First-principles data

crystal; space group; lab value; theory; remark; result
GdAlO3 perovskite; Pnma; shear modulus 120 GPa (perovskite, isotropic aggregate); PBE; -; "G-modulus 108 GPa; modulus of elasticity in tension 270 GPa"
rhombohedral sodium yttrium oxide (NaYO₂); R3̄m; -; PBE; -; formation energy from the elements -2.8 eV atom⁻¹
Na4HgAs2; Immm; -; a fit to the RPA's screening (on r2SCAN's bands); -; screening parameter 0.98 Å⁻¹
rhombohedral DyLiS₂; R3̄m; -; r2SCAN+rVV10; 4f moments left out; net spin moment 0.0 Bohr magnetons per atom
orthorhombic ThNa₂F₆; Immm; -; r2SCAN; -; "calculated density 5.05 g/cm³; energy above the convex hull of competing phases 28 meV atom⁻¹; energy of cohesion 5.29 eV atom⁻¹"
trigonal Ba₂H₃I; P3̄m1; -; HSE06; -; volume per atom 24 A^3/atom
monoclinic sodium nickelate (NaNiO₂); P2/c; NaNiO2 (monoclinic low-temperature form, C2/m): density 4.72 g/cm³; r2SCAN; -; "calculated density 4.84 g/cm³; energy above the convex hull of competing phases 12 meV atom⁻¹; energy of cohesion 4.24 eV atom⁻¹"
Li2ZnGe; P63/mmc; -; r2SCAN; -; formation energy from the elements -0.4 eV atom⁻¹